{"compound": "La2AuIn7", "space_group": "P4mm", "method": "r2SCAN meta-GGA", "electric field gradient (EFG) Vzz at gold nuclei [×10²¹ V/m²]": -0.27, "asymmetry parameter of the electric field gradient at Au": 0.00, "absolute value of eQV_zz/h at the gold nucleus [MHz]": 3.53, "highest ν_NQR(Au) [MHz]": 1.77}
{"compound": "AgAuIn2S4", "space_group": "I-42m", "method": "r2SCAN+rVV10", "electric field gradient (EFG) Vzz at gold nuclei [×10²¹ V/m²]": -7.44, "asymmetry parameter of the electric field gradient at Au": 0.00, "absolute value of eQV_zz/h at the gold nucleus [MHz]": 98.4, "highest ν_NQR(Au) [MHz]": 49.2}
{"compound": "Ta2Nb5Pt", "space_group": "I4/mmm", "method": "r2SCAN meta-GGA", "electric field gradient (EFG) Vzz at platinum nuclei [×10²¹ V/m²]": 7.39, "asymmetry parameter of the electric field gradient at Pt": 0.00}
{"compound": "ordered Ba2.5Sr0.5Ag", "space_group": "Immm", "method": "r2SCAN meta-GGA", "electric field gradient (EFG) Vzz at strontium nuclei [×10²¹ V/m²]": 3.06, "asymmetry parameter of the electric field gradient at Sr": 0.48, "absolute value of eQV_zz/h at the strontium nucleus [MHz]": 22.6, "highest ν_NQR(Sr) [MHz]": 3.70, "electric field gradient (EFG) Vzz at silver nuclei [×10²¹ V/m²]": 1.33, "asymmetry parameter of the electric field gradient at Ag": 0.07}
{"compound": "Y4PtZn2Al", "space_group": "R-3m", "method": "r2SCAN meta-GGA", "electric field gradient (EFG) Vzz at platinum nuclei [×10²¹ V/m²]": 9.24, "asymmetry parameter of the electric field gradient at Pt": 0.00}
{"compound": "PdAg6Au", "space_group": "P-6m2", "method": "r2SCAN meta-GGA", "electric field gradient (EFG) Vzz at palladium nuclei [×10²¹ V/m²]": 0.11, "absolute value of eQV_zz/h at the palladium nucleus [MHz]": 1.78, "highest ν_NQR(Pd) [MHz]": 0.534, "electric field gradient (EFG) Vzz at gold nuclei [×10²¹ V/m²]": 1.99, "asymmetry parameter of the electric field gradient at Au": 0.00}
{"compound": "Li2PbHgF8", "space_group": "C2/m", "method": "r2SCAN meta-GGA", "electric field gradient (EFG) Vzz at mercury nuclei [×10²¹ V/m²]": -33.5, "asymmetry parameter of the electric field gradient at Hg": 0.71, "absolute value of eQV_zz/h at the mercury nucleus [MHz]": 314, "highest ν_NQR(Hg) [MHz]": 170}
{"compound": "Ba8Pt2AuIn", "space_group": "P2/m", "method": "r2SCAN meta-GGA", "electric field gradient (EFG) Vzz at platinum nuclei [×10²¹ V/m²]": -6.39, "asymmetry parameter of the electric field gradient at Pt": 0.18, "electric field gradient (EFG) Vzz at gold nuclei [×10²¹ V/m²]": -14.0, "asymmetry parameter of the electric field gradient at Au": 0.70, "absolute value of eQV_zz/h at the gold nucleus [MHz]": 186, "highest ν_NQR(Au) [MHz]": 100}
{"compound": "ScIrAl", "space_group": "Pnma", "method": "r2SCAN meta-GGA", "electric field gradient (EFG) Vzz at iridium nuclei [×10²¹ V/m²]": 22.1, "asymmetry parameter of the electric field gradient at Ir": 0.28}
{"compound": "Mg3Pt2Ge3", "space_group": "Cmcm", "method": "r2SCAN meta-GGA", "electric field gradient (EFG) Vzz at platinum nuclei [×10²¹ V/m²]": 16.6, "asymmetry parameter of the electric field gradient at Pt": 0.53}
{"compound": "Mg8PdAu2", "space_group": "C2/m", "method": "r2SCAN meta-GGA", "electric field gradient (EFG) Vzz at gold nuclei [×10²¹ V/m²]": 8.95, "asymmetry parameter of the electric field gradient at Au": 0.85}
{"compound": "HgS", "space_group": "Pm-3n", "method": "r2SCAN+rVV10", "electric field gradient (EFG) Vzz at mercury nuclei [×10²¹ V/m²]": -14.4, "asymmetry parameter of the electric field gradient at Hg": 0.00, "absolute value of eQV_zz/h at the mercury nucleus [MHz]": 135, "highest ν_NQR(Hg) [MHz]": 67.5}
{"compound": "Hf2Pt2Au", "space_group": "P4/mbm", "method": "r2SCAN meta-GGA", "electric field gradient (EFG) Vzz at hafnium nuclei [×10²¹ V/m²]": 21.2, "asymmetry parameter of the electric field gradient at Hf": 0.54, "absolute value of eQV_zz/h at the hafnium nucleus [MHz]": 1730, "highest ν_NQR(Hf) [MHz]": 360, "electric field gradient (EFG) Vzz at platinum nuclei [×10²¹ V/m²]": 25.8, "asymmetry parameter of the electric field gradient at Pt": 0.35}
{"compound": "ordered HfPtCuIn0.5Al0.5", "space_group": "P-4m2", "method": "r2SCAN meta-GGA", "electric field gradient (EFG) Vzz at platinum nuclei [×10²¹ V/m²]": 6.27, "asymmetry parameter of the electric field gradient at Pt": 0.63}
{"compound": "CaAu2Br8", "space_group": "I422", "method": "r2SCAN+rVV10", "electric field gradient (EFG) Vzz at gold nuclei [×10²¹ V/m²]": -0.90, "asymmetry parameter of the electric field gradient at Au": 0.43}
{"compound": "AgAu2Te4", "space_group": "I4_1/a", "method": "r2SCAN+rVV10", "electric field gradient (EFG) Vzz at gold nuclei [×10²¹ V/m²]": 31.0, "asymmetry parameter of the electric field gradient at Au": 0.06, "absolute value of eQV_zz/h at the gold nucleus [MHz]": 410, "highest ν_NQR(Au) [MHz]": 205}